At the r²SCAN+D4 level, Hg3Se4Ta2 in R-3m, rhombohedral shows a largest local moment of 0.36 μ_B, a magnetization of 0.00 T and a magnetic energy difference ΔE = E_other − EFM (lowest-energy other order) of -16 meV per magnetic atom.
According to r²SCAN+rVV10, CsNaMoSe4 in I-4 has a net magnetization of 0.00 μB per atom.
According to GGA-PBEsol, BeOsZr in Pnma, orthorhombic has an average volume per atom of 14.3 A^3/atom.
At the r²SCAN+rVV10 level, PtGeTe in P213 shows a computed Eg of 0.39 eV.